First-principles data

1. Nb2NiB2 (niobium nickel boride) (Cmmm): DFT-r2SCAN CIE 1976 lightness 77, a* -1, b* coordinate in CIELAB colour space 2, chroma in the CIE L*a*b* colour space 3
2. TaNi15Zn4 (P4/mmm): DFT-r2SCAN ΔEf -0.17 eV/atom
3. Sr2Pb3 intermetallic (P4/mbm): DFT-r2SCAN R(450 nm) 45 %, R(550 nm) 55 %, R(633 nm) 55 %, R(650 nm) 55 %
4. Ba2Pd3InSn4 intermetallic (P-4m2): DFT-r2SCAN width of the photon-energy range with hyperbolic dispersion 0.00 eV, interband ε2 averaged over 800–2500 nm 31
5. YCoB5O10 (P21/c): r²SCAN+U ΔEf -2.77 eV/atom
6. Ti4SbN2S (P-6m2): DFT-r2SCAN interband contribution to ε2 at 0.5 eV 29, interband contribution to ε2 at 0.75 eV 47, interband contribution to ε2 at 1 eV 46, interband contribution to ε2 at 1.25 eV 41, interband contribution to ε2 at 1.5 eV 26, interband contribution to ε2 at 2 eV 19
7. Bi2Ge3S6 (C2/m): DFT-r2SCAN electron density-of-states effective mass 0.86 m_e, effective DOS Nc (T = 300 K) 2e+19 cm⁻³, E_CB2 − E_CB1 0.32 eV, hole effective mass 0.48 m_e, valence-band density-of-states effective mass 0.43 m_e, effective density of states at the valence band edge at 300 K 7.1e+18 cm⁻³
8. LiZnPO4 (R3): DFT-r2SCAN ⟨q_Bader⟩(Li) 0.90 e, ⟨q_Bader⟩(Zn) 1.40 e, ⟨q_Bader⟩(P) 3.88 e, ⟨q_Bader⟩(O) -1.55 e
9. Ca3Ni7Zn2 intermetallic (R-3m): DFT-r2SCAN (remark: metallic, and in good metals electrons carry most of the heat) carrier thermal conductivity at 300 K according to the Wiedemann–Franz law 21 W/m-K, bulk modulus divided by modulus of rigidity 2.28, longitudinal sound velocity 5.23 km s⁻¹, transverse elastic wave velocity vt 2.75 km s⁻¹, average sound speed v_avg 3.07 km s⁻¹, Debye temperature 373 K, κL,min 0.99 W/m-K
10. CoGeOSe (Pca21): DFT-r2SCAN EFG tensor eigenvalue Vzz for Co -4.50 ×10²¹ V/m², EFG asymmetry (Co) 0.79, Co quadrupolar coupling constant CQ (absolute value) 45.7 MHz, max. NQR freq. (Co) 9.13 MHz, EFG tensor eigenvalue Vzz for Ge -11.6 ×10²¹ V/m², EFG asymmetry (Ge) 0.69
11. Mn3Cr(PO4)6 (R3): r²SCAN+U E_VBM − E_VBM(opposite spin) 0.04 eV, onset of opposite-spin states above the bottom of the conduction band 1.10 eV
12. C13H10N2O2 (P-1): r²SCAN+rVV10 closest H–O contact distance 1.03 Å, closest C–H contact distance 1.08 Å, closest C–N contact distance 1.16 Å, closest C–O contact distance 1.22 Å, distance between nearest carbon atoms 1.38 Å
13. ZrTl intermetallic (P4/mmm): DFT-r2SCAN orbital-resolved DOS at EF for Zr 4d (eV⁻¹ per Zr atom) 0.89, orbital-resolved DOS at EF for Tl 6s (eV⁻¹ per Tl atom) 0.033, orbital-resolved DOS at EF for Tl 6p (eV⁻¹ per Tl atom) 0.18
14. CsAuSe3 (C2/c): r²SCAN+rVV10 bulk modulus divided by modulus of rigidity 2.40, longitudinal sound velocity 2.20 km s⁻¹, transverse elastic wave velocity vt 1.14 km s⁻¹, average sound speed v_avg 1.28 km s⁻¹, Debye temperature 121 K, κL,min 0.25 W/m-K
15. CuSbS3 (R-3), 121Sb Mössbauer spectrum: r²SCAN+rVV10 Sb IS vs. InSb 1.19 mm/s, nuclear quadrupole coupling constant of antimony -0.30 mm/s, EFG tensor eigenvalue Vzz for Sb 0.68 ×10²¹ V/m², EFG asymmetry (Sb) 0.00
16. Ra2Cu2O3 (radium copper oxide) (C2/m): DFT-r2SCAN average volume per atom 22.7 Å³/atom
17. O1-CoO2: DFT-r2SCAN mean local plus induced spin moment per Co atom 0.93 Bohr magnetons
18. C14H16CdN2O6S (C2/c): r²SCAN+rVV10 bulk modulus divided by modulus of rigidity 2.29, longitudinal sound velocity 4.19 km s⁻¹, transverse elastic wave velocity vt 2.20 km s⁻¹, average sound speed v_avg 2.46 km s⁻¹, Debye temperature 353 K, κL,min 1.1 W/m-K
19. FrPdF5 (francium palladium fluoride) (Imma): DFT-r2SCAN EFG tensor eigenvalue Vzz for Fr 9.48 ×10²¹ V/m², EFG asymmetry (Fr) 0.06
20. Sr3In2Al2 intermetallic (C2/m): DFT-r2SCAN interband contribution to ε2 at 3 eV 8.0, interband contribution to ε2 at 5 eV 4.6
21. SrTiPt intermetallic (P4/nmm): DFT-r2SCAN ⟨V_Bader⟩(Sr) 22.3 Å³, ⟨V_Bader⟩(Ti) 11.9 Å³, ⟨V_Bader⟩(Pt) 40.5 Å³
22. CsRbPtSe2 (cesium rubidium platinum selenide) (Imm2): r²SCAN+rVV10 a-axis hole mass mh,a 0.91 m_e, b-axis hole mass mh,b 0.94 m_e, c-axis hole effective mass 2.8 m_e
23. Cs3HgSn4 intermetallic (Pmmn): DFT-r2SCAN average volume per atom 44.4 Å³/atom
24. Li3AgPu2Se6 (C2/m): DFT-r2SCAN ⟨V_Bader⟩(Li) 4.1 Å³, ⟨V_Bader⟩(Ag) 20.0 Å³, ⟨V_Bader⟩(Pu) 19.7 Å³, ⟨V_Bader⟩(Se) 33.8 Å³
25. HfTaFe (I4mm): DFT-r2SCAN Ta quadrupolar coupling constant CQ (absolute value) 884 MHz, max. NQR freq. (Ta) 189 MHz, EFG tensor eigenvalue Vzz for Fe -1.18 ×10²¹ V/m², EFG asymmetry (Fe) 0.00
26. CsTl3In2Cl6 (cesium thallium indium chloride) (C2/m): DFT-HSE06 calculated direct band gap 3.08 eV, calculated band gap with SOC 2.89 eV, calculated lowest direct energy gap with spin–orbit effects 2.97 eV
27. Hf3Ni12Zn intermetallic (P4/mmm): DFT-r2SCAN ⟨V_Bader⟩(Hf) 11.9 Å³, ⟨V_Bader⟩(Ni) 12.4 Å³, ⟨V_Bader⟩(Zn) 10.6 Å³
28. Ba2Pd6InP (R-3m): DFT-r2SCAN volume-normalized absorption cross section of a small nanosphere in water (400–700 nm) 19 μm²/μm³, volume-normalized absorption cross section of a small nanosphere in water (700–1350 nm) 6.0 μm²/μm³
29. Zn2SeS (P3m1): GW (G0W0 from r²SCAN) calculated electronic band gap 3.05 eV
30. LaIrPdSn2 intermetallic (P4/nmm): DFT-r2SCAN ρλ along the worst axis 33.4 ×10⁻¹⁶ Ω m²
31. C16H28N2O16S2 (P-1): r²SCAN+rVV10 S quadrupolar coupling constant CQ (absolute value) 2.56 MHz, max. NQR freq. (S) 1.37 MHz
32. Na2Au2Zn intermetallic (Immm): DFT-r2SCAN volume-normalized absorption cross section of a small nanosphere in water (400–700 nm) 24 μm²/μm³, volume-normalized absorption cross section of a small nanosphere in water (700–1350 nm) 12 μm²/μm³